Relaxed structures from a DFT study of P on Si's site at the Si core of the Frank partial of vacancy type in SiC (P63mc)

They can include metastable forms and reference structures, such as a clean host or a free molecule. Learned potentials proposed many of the starting structures, and made any amorphous part.

The defect in the perfect supercell (C384PSi383, charge -1), relaxed in r2SCAN:
768
Lattice="15.992 -20.1532 0 15.992 20.1532 0 0 0 12.3107" pbc="T T T"
C 15.996 -18.28 0.005
C 17.766 -15.745 0.004
Si 15.99 -15.117 0.004
C 10.661 -13.228 0
C 15.992 -13.23 0.001
C 21.322 -13.229 0.001
Si 14.215 -12.598 0
Si 19.546 -12.598 0
C 10.661 -8.19 0.001
C 15.992 -8.19 0
C 21.323 -8.19 -0.001
Si 7.107 -7.558 0.002
Si 12.438 -7.559 0.001
Si 17.768 -7.559 0
Si 23.099 -7.559 -0.001
C 7.101 -5.663 0.006
C 12.435 -5.664 0.004
C 17.767 -5.665 0.003
C 23.098 -5.665 0.002
Si 5.326 -5.04 0.004
Si 10.658 -5.04 0.004
Si 15.99 -5.04 0.003
Si 21.321 -5.04 0.002
Si 26.649 -5.041 0.003
C 5.316 -3.151 0.011
C 10.659 -3.152 0.003
C 15.991 -3.152 0.001
C 21.323 -3.152 -0.001
Si 8.883 -2.521 0.003
Si 14.215 -2.521 0.001
Si 19.546 -2.521 -0.001
C 5.33 1.886 0
C 10.661 1.887 0
C 15.992 1.886 0
Si 7.109 2.519 0.001
Si 12.438 2.518 0.001
Si 17.769 2.517 0
Si 23.099 2.518 -0.001
C 7.105 4.412 0.004
C 12.436 4.412 0.003
C 17.767 4.412 0.003
C 23.098 4.412 0.002
C 28.428 4.412 0.003
Si 5.329 5.036 0.003
Si 10.66 5.037 0.003
Si 15.99 5.036 0.002
Si 21.321 5.036 0.002
Si 26.651 5.037 0.002
C 10.661 6.925 0.001
C 15.992 6.925 0.001
C 21.322 6.925 0.001
Si 8.885 7.556 0
Si 14.215 7.555 0
Si 19.546 7.555 0
Si 24.876 7.556 0
C 10.661 11.963 -0.001
C 15.992 11.963 0
C 21.321 11.966 0.002
Si 12.436 12.593 0
Si 17.769 12.587 0.001
C 12.436 14.489 0.005
C 17.765 14.488 0.006
Si 15.993 15.097 0.014
Si 14.201 17.641 0.008
C 16.019 17.02 0.051
Si 15.101 -17.637 1.538
C 15.102 -15.745 1.542
Si 13.324 -15.117 1.542
Si 18.655 -15.117 1.542
C 13.327 -13.229 1.539
C 18.657 -13.23 1.539
Si 11.549 -12.597 1.539
Si 16.88 -12.598 1.539
C 11.551 -10.703 1.536
C 16.882 -10.704 1.536
C 22.213 -10.703 1.536
Si 7.997 -10.078 1.537
Si 13.328 -10.079 1.537
Si 18.659 -10.079 1.536
C 7.995 -8.189 1.54
C 13.326 -8.19 1.539
C 18.657 -8.191 1.538
C 23.988 -8.19 1.538
Si 9.772 -7.559 1.54
Si 15.103 -7.559 1.539
Si 20.434 -7.559 1.539
Si 25.764 -7.559 1.538
C 9.768 -5.664 1.543
C 15.101 -5.665 1.542
C 20.433 -5.665 1.541
C 25.763 -5.665 1.542
Si 7.992 -5.039 1.544
Si 13.324 -5.04 1.542
Si 18.656 -5.04 1.541
Si 23.985 -5.04 1.541
C 7.991 -3.151 1.542
C 13.325 -3.152 1.541
C 18.657 -3.152 1.539
C 23.988 -3.152 1.538
C 29.316 -3.153 1.538
C 2.605 -3.133 1.542
Si 6.218 -2.519 1.542
Si 11.549 -2.521 1.541
Si 16.88 -2.521 1.539
Si 22.211 -2.521 1.538
Si 27.535 -2.52 1.536
C 0.893 -0.691 1.53
C 6.221 -0.626 1.535
C 11.551 -0.626 1.537
C 16.882 -0.626 1.536
C 22.213 -0.626 1.535
C 27.545 -0.626 1.532
Si 2.685 -0.008 1.533
Si 8 -0.001 1.537
Si 13.328 -0.002 1.537
Si 18.659 -0.003 1.536
Si 23.989 -0.002 1.535
Si 29.315 0.005 1.532
C 2.658 1.874 1.538
C 7.996 1.887 1.539
C 13.327 1.886 1.539
C 18.657 1.886 1.538
C 23.988 1.887 1.537
C 29.318 1.888 1.537
Si 4.443 2.515 1.54
Si 9.774 2.518 1.54
Si 15.104 2.517 1.539
Si 20.434 2.517 1.538
Si 25.763 2.519 1.538
C 4.437 4.408 1.543
C 9.771 4.412 1.542
C 15.102 4.412 1.542
C 20.432 4.412 1.541
C 25.763 4.412 1.542
Si 7.995 5.037 1.542
Si 13.325 5.036 1.542
Si 18.656 5.036 1.541
Si 23.985 5.037 1.541
C 7.996 6.925 1.54
C 13.326 6.925 1.54
C 18.657 6.925 1.54
C 23.987 6.925 1.539
Si 6.219 7.556 1.539
Si 11.55 7.555 1.539
Si 16.88 7.554 1.539
Si 22.211 7.556 1.539
C 11.551 9.45 1.536
C 16.882 9.45 1.536
C 22.212 9.451 1.536
Si 7.997 10.074 1.536
Si 13.327 10.072 1.536
Si 18.659 10.071 1.536
C 13.326 11.963 1.538
C 18.656 11.963 1.54
Si 15.101 12.587 1.54
Si 20.431 12.595 1.541
C 15.099 14.486 1.545
C 20.422 14.5 1.545
Si 13.319 15.109 1.542
Si 18.644 15.097 1.546
P 16.882 17.629 1.537
C 16.022 17.019 3.026
C 15.996 -18.279 3.07
Si 17.77 -17.637 3.079
C 17.766 -15.745 3.081
Si 15.99 -15.117 3.08
C 10.661 -13.228 3.078
C 15.992 -13.23 3.078
C 21.322 -13.23 3.078
Si 14.215 -12.598 3.078
Si 19.546 -12.598 3.078
C 8.886 -10.702 3.075
C 14.217 -10.704 3.075
C 19.547 -10.704 3.075
Si 10.662 -10.079 3.076
Si 15.993 -10.079 3.075
Si 21.324 -10.079 3.075
C 10.661 -8.19 3.078
C 15.992 -8.19 3.078
C 21.323 -8.19 3.077
Si 7.107 -7.558 3.079
Si 12.438 -7.559 3.079
Si 17.768 -7.559 3.078
Si 23.099 -7.559 3.077
C 7.101 -5.663 3.083
C 12.435 -5.664 3.081
C 17.767 -5.665 3.08
C 23.098 -5.665 3.08
Si 5.326 -5.04 3.085
Si 10.659 -5.04 3.082
Si 15.99 -5.04 3.08
Si 21.321 -5.04 3.08
Si 26.649 -5.041 3.08
C 5.318 -3.151 3.075
C 10.659 -3.152 3.08
C 15.991 -3.152 3.079
C 21.323 -3.152 3.077
C 26.654 -3.152 3.076
Si 3.551 -2.512 3.095
Si 8.884 -2.52 3.079
Si 14.215 -2.521 3.079
Si 19.546 -2.521 3.077
Si 24.875 -2.521 3.076
C 3.557 -0.626 3.074
C 8.886 -0.626 3.075
C 14.216 -0.626 3.076
C 19.548 -0.626 3.075
C 24.879 -0.626 3.073
C 30.209 -0.626 3.069
Si 5.339 0.001 3.075
Si 10.664 -0.002 3.076
Si 15.993 -0.003 3.076
Si 21.324 -0.002 3.075
Si 26.654 0 3.073
C 5.33 1.886 3.078
C 10.661 1.887 3.078
C 15.992 1.886 3.078
C 21.323 1.886 3.076
C 26.653 1.887 3.075
Si 7.109 2.519 3.079
Si 12.438 2.518 3.078
Si 17.769 2.517 3.078
Si 23.099 2.518 3.077
Si 28.428 2.52 3.077
C 7.105 4.412 3.081
C 12.436 4.412 3.081
C 17.767 4.412 3.08
C 23.098 4.412 3.08
C 28.428 4.412 3.081
Si 5.329 5.036 3.081
Si 10.66 5.037 3.081
Si 15.99 5.036 3.08
Si 21.321 5.036 3.08
Si 26.651 5.037 3.08
C 10.661 6.925 3.079
C 15.992 6.925 3.078
C 21.322 6.925 3.078
Si 8.885 7.556 3.078
Si 14.215 7.555 3.078
Si 19.546 7.555 3.078
Si 24.876 7.556 3.078
C 8.886 9.45 3.075
C 14.217 9.45 3.075
C 19.547 9.45 3.075
Si 10.663 10.074 3.075
Si 15.993 10.071 3.075
Si 21.324 10.075 3.075
C 10.661 11.963 3.077
C 15.992 11.963 3.077
C 21.321 11.966 3.078
Si 12.436 12.593 3.078
Si 17.769 12.587 3.081
C 12.436 14.489 3.082
C 17.766 14.486 3.086
Si 15.994 15.095 3.074
Si 14.204 17.641 3.064
Si 15.986 20.145 3.086
Si 15.103 -17.638 4.616
C 15.102 -15.745 4.618
Si 13.325 -15.117 4.619
Si 18.656 -15.117 4.62
C 13.327 -13.229 4.617
C 18.657 -13.229 4.617
Si 11.549 -12.597 4.616
Si 16.88 -12.598 4.616
C 11.551 -10.703 4.614
C 16.882 -10.704 4.614
C 22.213 -10.703 4.613
Si 7.997 -10.079 4.614
Si 13.328 -10.079 4.614
Si 18.658 -10.079 4.614
C 7.995 -8.189 4.617
C 13.326 -8.19 4.617
C 18.657 -8.19 4.616
C 23.988 -8.19 4.615
Si 9.772 -7.559 4.618
Si 15.103 -7.559 4.617
Si 20.434 -7.559 4.616
Si 25.764 -7.559 4.616
C 9.769 -5.664 4.621
C 15.101 -5.665 4.62
C 20.433 -5.665 4.619
C 25.764 -5.664 4.62
Si 7.993 -5.04 4.621
Si 13.324 -5.04 4.62
Si 18.655 -5.04 4.619
Si 23.986 -5.04 4.619
C 2.666 -3.153 4.621
C 7.991 -3.152 4.618
C 13.325 -3.152 4.618
C 18.657 -3.152 4.617
C 23.989 -3.152 4.616
C 29.332 -3.151 4.608
Si 6.217 -2.52 4.618
Si 11.549 -2.521 4.618
Si 16.88 -2.521 4.617
Si 22.211 -2.521 4.616
Si 27.544 -2.52 4.611
C 0.894 -0.626 4.61
C 6.221 -0.626 4.613
C 11.551 -0.626 4.614
C 16.882 -0.626 4.614
C 22.213 -0.626 4.613
C 27.546 -0.626 4.61
Si 2.671 0.005 4.615
Si 8 -0.001 4.614
Si 13.328 -0.002 4.615
Si 18.659 -0.003 4.614
Si 23.989 -0.002 4.612
Si 29.317 0.001 4.614
C 2.666 1.888 4.617
C 7.996 1.887 4.617
C 13.327 1.886 4.617
C 18.657 1.886 4.616
C 23.988 1.887 4.615
C 29.319 1.886 4.614
Si 4.444 2.52 4.618
Si 9.774 2.518 4.617
Si 15.103 2.517 4.617
Si 20.434 2.517 4.616
Si 25.763 2.519 4.615
C 4.44 4.412 4.62
C 9.771 4.412 4.62
C 15.102 4.412 4.62
C 20.432 4.412 4.619
C 25.763 4.412 4.619
Si 7.995 5.037 4.62
Si 13.325 5.036 4.619
Si 18.656 5.036 4.619
Si 23.986 5.037 4.619
C 7.996 6.925 4.617
C 13.326 6.925 4.617
C 18.657 6.925 4.617
C 23.987 6.925 4.617
Si 6.219 7.556 4.616
Si 11.55 7.556 4.617
Si 16.88 7.555 4.617
Si 22.211 7.556 4.616
C 11.552 9.451 4.613
C 16.882 9.45 4.614
C 22.212 9.451 4.613
Si 7.997 10.074 4.614
Si 13.328 10.074 4.614
Si 18.659 10.072 4.615
C 13.328 11.966 4.615
C 18.657 11.963 4.618
Si 15.104 12.595 4.616
Si 20.434 12.593 4.619
C 15.105 14.498 4.616
C 20.43 14.489 4.623
Si 13.325 15.113 4.618
Si 18.657 15.109 4.626
Si 16.897 17.642 4.621
C 3.557 -0.626 6.15
C 30.211 -0.626 6.148
C 15.993 17.002 6.145
C 15.993 -18.267 6.154
Si 17.769 -17.633 6.156
C 17.767 -15.741 6.159
Si 15.99 -15.117 6.158
C 10.661 -13.228 6.156
C 15.991 -13.23 6.155
C 21.322 -13.228 6.156
Si 14.215 -12.597 6.155
Si 19.546 -12.597 6.155
C 8.885 -10.702 6.153
C 14.216 -10.703 6.153
C 19.547 -10.703 6.152
Si 10.662 -10.079 6.153
Si 15.993 -10.079 6.153
Si 21.324 -10.079 6.153
C 10.661 -8.19 6.156
C 15.992 -8.191 6.155
C 21.323 -8.19 6.154
Si 7.107 -7.559 6.157
Si 12.438 -7.559 6.156
Si 17.768 -7.559 6.155
Si 23.099 -7.559 6.155
C 7.104 -5.664 6.161
C 12.435 -5.664 6.159
C 17.767 -5.665 6.158
C 23.098 -5.664 6.158
Si 5.329 -5.041 6.162
Si 10.659 -5.04 6.159
Si 15.99 -5.04 6.158
Si 21.321 -5.04 6.157
Si 26.652 -5.04 6.157
C 5.33 -3.152 6.158
C 10.659 -3.152 6.157
C 15.991 -3.152 6.156
C 21.323 -3.152 6.155
C 26.659 -3.151 6.152
Si 3.558 -2.52 6.16
Si 8.883 -2.521 6.157
Si 14.214 -2.521 6.156
Si 19.546 -2.521 6.155
Si 24.878 -2.521 6.153
C 8.886 -0.626 6.153
C 14.216 -0.626 6.153
C 19.548 -0.626 6.152
C 24.88 -0.626 6.15
Si 0.001 0.001 6.153
Si 5.335 0 6.152
Si 10.663 -0.002 6.154
Si 15.993 -0.003 6.154
Si 21.324 -0.002 6.152
Si 26.654 -0.001 6.151
C 5.331 1.887 6.156
C 10.661 1.887 6.156
C 15.992 1.886 6.155
C 21.323 1.886 6.154
C 26.654 1.887 6.153
Si 7.109 2.519 6.156
Si 12.438 2.518 6.156
Si 17.768 2.517 6.155
Si 23.099 2.518 6.154
Si 28.429 2.519 6.154
C 7.106 4.413 6.159
C 12.436 4.412 6.159
C 17.767 4.412 6.158
C 23.098 4.412 6.158
C 28.428 4.412 6.158
Si 5.33 5.037 6.159
Si 10.66 5.037 6.158
Si 15.99 5.036 6.158
Si 21.321 5.036 6.157
Si 26.651 5.037 6.157
C 10.661 6.925 6.156
C 15.991 6.925 6.156
C 21.322 6.925 6.156
Si 8.885 7.556 6.155
Si 14.215 7.556 6.155
Si 19.546 7.555 6.155
Si 24.876 7.556 6.155
C 8.886 9.451 6.152
C 14.217 9.451 6.152
C 19.547 9.45 6.153
Si 10.663 10.075 6.153
Si 15.993 10.074 6.152
Si 21.324 10.074 6.153
C 10.662 11.964 6.154
C 15.992 11.966 6.154
C 21.322 11.963 6.156
Si 12.438 12.595 6.155
Si 17.769 12.593 6.157
C 12.439 14.491 6.158
C 17.766 14.489 6.162
Si 15.992 15.112 6.16
Si 14.216 17.634 6.153
Si 15.102 -17.634 7.693
C 15.102 -15.742 7.698
Si 13.324 -15.116 7.697
Si 18.656 -15.115 7.697
C 13.326 -13.229 7.695
C 18.657 -13.228 7.695
Si 11.549 -12.597 7.694
Si 16.88 -12.598 7.694
C 11.551 -10.703 7.692
C 16.882 -10.704 7.691
C 22.213 -10.703 7.691
Si 7.997 -10.079 7.692
Si 13.328 -10.079 7.692
Si 18.658 -10.079 7.692
C 7.995 -8.19 7.695
C 13.326 -8.19 7.695
C 18.657 -8.191 7.694
C 23.989 -8.19 7.693
Si 9.772 -7.559 7.695
Si 15.103 -7.559 7.695
Si 20.434 -7.559 7.694
Si 25.765 -7.558 7.694
C 9.77 -5.664 7.699
C 15.101 -5.665 7.697
C 20.433 -5.665 7.697
C 25.765 -5.664 7.697
Si 7.994 -5.04 7.699
Si 13.324 -5.04 7.697
Si 18.655 -5.04 7.696
Si 23.987 -5.04 7.696
C 2.664 -3.152 7.696
C 7.995 -3.152 7.697
C 13.325 -3.152 7.696
C 18.657 -3.152 7.694
C 23.991 -3.152 7.693
C 29.322 -3.15 7.693
Si 6.221 -2.52 7.696
Si 11.549 -2.521 7.696
Si 16.88 -2.521 7.695
Si 22.212 -2.521 7.693
Si 27.543 -2.52 7.692
C 0.892 -0.626 7.687
C 6.221 -0.626 7.69
C 11.551 -0.626 7.692
C 16.882 -0.626 7.692
C 22.214 -0.626 7.69
C 27.545 -0.626 7.688
Si 2.669 0.001 7.689
Si 7.999 -0.001 7.692
Si 13.328 -0.002 7.693
Si 18.659 -0.003 7.692
Si 23.99 -0.002 7.69
Si 29.319 0 7.688
C 2.666 1.887 7.693
C 7.997 1.887 7.695
C 13.327 1.886 7.694
C 18.657 1.886 7.693
C 23.988 1.886 7.692
C 29.319 1.887 7.692
Si 4.444 2.52 7.695
Si 9.774 2.518 7.695
Si 15.103 2.517 7.695
Si 20.434 2.517 7.694
Si 25.764 2.518 7.693
C 4.44 4.412 7.698
C 9.771 4.412 7.697
C 15.102 4.412 7.697
C 20.432 4.412 7.697
C 25.763 4.412 7.697
Si 7.995 5.037 7.697
Si 13.325 5.036 7.697
Si 18.655 5.036 7.697
Si 23.986 5.037 7.696
C 7.996 6.925 7.695
C 13.326 6.925 7.695
C 18.657 6.925 7.695
C 23.988 6.925 7.695
Si 6.219 7.556 7.694
Si 11.55 7.556 7.694
Si 16.88 7.556 7.694
Si 22.211 7.555 7.694
C 11.552 9.451 7.691
C 16.881 9.452 7.691
C 22.212 9.45 7.692
Si 7.997 10.075 7.691
Si 13.328 10.075 7.691
Si 18.659 10.073 7.692
C 13.327 11.965 7.694
C 18.657 11.963 7.695
Si 15.103 12.595 7.695
Si 20.434 12.593 7.696
C 15.103 14.492 7.7
C 20.431 14.489 7.7
Si 13.326 15.114 7.698
Si 18.657 15.111 7.7
Si 16.884 17.635 7.693
C 15.993 -18.267 9.232
Si 17.769 -17.633 9.232
C 17.767 -15.741 9.237
Si 15.99 -15.117 9.236
C 10.661 -13.228 9.233
C 15.991 -13.23 9.234
C 21.322 -13.228 9.234
Si 14.215 -12.597 9.233
Si 19.546 -12.597 9.233
C 8.885 -10.702 9.231
C 14.216 -10.703 9.23
C 19.547 -10.703 9.23
Si 10.662 -10.079 9.231
Si 15.993 -10.079 9.231
Si 21.324 -10.079 9.231
C 10.661 -8.19 9.234
C 15.992 -8.191 9.233
C 21.323 -8.19 9.232
Si 7.107 -7.559 9.235
Si 12.437 -7.559 9.234
Si 17.768 -7.559 9.233
Si 23.099 -7.559 9.232
C 7.104 -5.664 9.239
C 12.435 -5.664 9.237
C 17.767 -5.665 9.236
C 23.099 -5.664 9.235
Si 5.329 -5.041 9.237
Si 10.659 -5.04 9.237
Si 15.99 -5.04 9.236
Si 21.321 -5.04 9.235
Si 26.652 -5.04 9.236
C 5.329 -3.152 9.236
C 10.659 -3.152 9.236
C 15.991 -3.152 9.234
C 21.323 -3.152 9.232
C 26.658 -3.151 9.233
Si 3.557 -2.52 9.23
Si 8.883 -2.521 9.236
Si 14.215 -2.521 9.234
Si 19.546 -2.521 9.232
Si 24.878 -2.521 9.232
C 3.557 -0.626 9.227
C 8.886 -0.626 9.231
C 14.216 -0.626 9.231
C 19.548 -0.626 9.23
C 24.88 -0.626 9.228
C 30.211 -0.625 9.226
Si 0.001 0.001 9.223
Si 5.335 0 9.229
Si 10.663 -0.002 9.231
Si 15.993 -0.003 9.231
Si 21.324 -0.002 9.23
Si 26.654 -0.001 9.227
C 5.331 1.887 9.233
C 10.661 1.887 9.233
C 15.992 1.886 9.233
C 21.323 1.886 9.232
C 26.654 1.887 9.231
Si 7.109 2.519 9.234
Si 12.438 2.518 9.234
Si 17.768 2.517 9.233
Si 23.099 2.518 9.232
Si 28.429 2.519 9.231
C 7.106 4.413 9.237
C 12.436 4.412 9.236
C 17.767 4.412 9.236
C 23.098 4.412 9.235
C 28.429 4.412 9.236
Si 5.33 5.037 9.236
Si 10.66 5.037 9.236
Si 15.99 5.036 9.235
Si 21.321 5.036 9.235
Si 26.651 5.037 9.235
C 10.661 6.925 9.234
C 15.991 6.925 9.234
C 21.322 6.925 9.234
Si 8.885 7.556 9.233
Si 14.215 7.556 9.233
Si 19.546 7.555 9.233
Si 24.876 7.556 9.233
C 8.886 9.451 9.23
C 14.217 9.451 9.23
C 19.547 9.45 9.23
Si 10.663 10.075 9.23
Si 15.993 10.074 9.231
Si 21.324 10.074 9.231
C 10.662 11.964 9.232
C 15.992 11.966 9.234
C 21.322 11.963 9.234
Si 12.438 12.595 9.233
Si 17.769 12.593 9.234
C 12.439 14.491 9.238
C 17.766 14.489 9.239
Si 15.992 15.113 9.238
C 15.992 17.002 9.243
Si 14.215 17.635 9.232
Si 15.103 -17.639 10.771
C 15.103 -15.746 10.777
Si 13.325 -15.117 10.775
Si 18.656 -15.117 10.775
C 13.327 -13.23 10.772
C 18.657 -13.23 10.773
Si 11.55 -12.597 10.772
Si 16.88 -12.598 10.772
C 11.551 -10.703 10.77
C 16.882 -10.704 10.769
C 22.213 -10.703 10.769
Si 7.997 -10.079 10.77
Si 13.328 -10.079 10.77
Si 18.658 -10.079 10.77
C 7.995 -8.189 10.773
C 13.326 -8.19 10.772
C 18.657 -8.19 10.771
C 23.988 -8.19 10.771
Si 9.772 -7.559 10.773
Si 15.103 -7.559 10.772
Si 20.434 -7.559 10.771
Si 25.764 -7.559 10.771
C 9.768 -5.664 10.777
C 15.101 -5.665 10.775
C 20.433 -5.665 10.774
C 25.764 -5.664 10.775
Si 7.992 -5.04 10.777
Si 13.324 -5.04 10.775
Si 18.656 -5.04 10.774
Si 23.986 -5.04 10.774
C 2.665 -3.153 10.773
C 7.99 -3.152 10.777
C 13.325 -3.152 10.774
C 18.657 -3.152 10.772
C 23.988 -3.152 10.77
C 29.329 -3.151 10.777
Si 6.216 -2.52 10.774
Si 11.549 -2.521 10.774
Si 16.88 -2.521 10.772
Si 22.211 -2.521 10.77
Si 27.543 -2.52 10.772
C 0.894 -0.626 10.763
C 6.221 -0.626 10.768
C 11.551 -0.626 10.77
C 16.882 -0.626 10.769
C 22.213 -0.626 10.768
C 27.545 -0.626 10.766
Si 2.671 0.005 10.762
Si 7.999 -0.001 10.769
Si 13.328 -0.002 10.77
Si 18.659 -0.003 10.769
Si 23.989 -0.002 10.767
Si 29.317 0.001 10.762
C 2.666 1.887 10.771
C 7.996 1.887 10.772
C 13.327 1.886 10.772
C 18.657 1.886 10.771
C 23.988 1.887 10.77
C 29.319 1.886 10.771
Si 4.444 2.52 10.771
Si 9.774 2.518 10.773
Si 15.103 2.517 10.772
Si 20.434 2.517 10.771
Si 25.763 2.519 10.77
C 4.44 4.412 10.775
C 9.771 4.412 10.775
C 15.102 4.412 10.775
C 20.432 4.412 10.774
C 25.763 4.412 10.774
Si 7.995 5.037 10.775
Si 13.325 5.036 10.774
Si 18.656 5.036 10.774
Si 23.986 5.037 10.774
C 7.996 6.925 10.773
C 13.326 6.925 10.772
C 18.657 6.925 10.772
C 23.987 6.925 10.772
Si 6.219 7.556 10.772
Si 11.55 7.556 10.772
Si 16.88 7.555 10.772
Si 22.211 7.556 10.772
C 11.552 9.451 10.769
C 16.882 9.451 10.768
C 22.212 9.451 10.77
Si 7.997 10.075 10.769
Si 13.328 10.075 10.769
Si 18.659 10.072 10.769
C 13.328 11.966 10.772
C 18.657 11.963 10.772
Si 15.104 12.595 10.774
Si 20.434 12.593 10.773
C 15.105 14.5 10.784
C 20.43 14.489 10.778
Si 13.324 15.114 10.778
Si 18.657 15.11 10.774
Si 16.895 17.642 10.766
Si 17.77 -17.638 12.309
C 8.886 -10.702 12.308
C 14.217 -10.704 12.308
C 19.547 -10.704 12.308
Si 10.662 -10.079 12.309
Si 15.993 -10.079 12.308
Si 21.324 -10.079 12.308
C 26.653 -3.152 12.309
Si 3.55 -2.511 12.297
Si 24.875 -2.521 12.308
C 3.557 -0.626 12.302
C 8.886 -0.626 12.308
C 14.216 -0.626 12.309
C 19.548 -0.626 12.308
C 24.879 -0.626 12.306
C 30.209 -0.626 12.304
Si 5.339 0 12.306
Si 10.664 -0.002 12.309
Si 15.993 -0.003 12.309
Si 21.324 -0.002 12.307
Si 26.653 -0.001 12.305
C 21.323 1.886 12.309
C 26.653 1.887 12.309
Si 28.427 2.519 12.309
C 8.886 9.45 12.308
C 14.217 9.451 12.307
C 19.547 9.45 12.308
Si 10.662 10.074 12.308
Si 15.993 10.071 12.308
Si 21.324 10.074 12.309
Si 15.986 20.144 12.29
